Simulation summary

With scalar-relativistic r2SCAN, we obtain for the Si + Co system (two neutral atoms in free space) (lowest state found, E(AB) − E(A) − E(B)) (remark: not checked against measurements) an interatomic potential energy U(r) at r = 0.5 Å of 750.3 eV, an interatomic potential energy U(r) at r = 0.6 Å of 433.0 eV and an interatomic potential energy U(r) at r = 0.7 Å of 258.5 eV.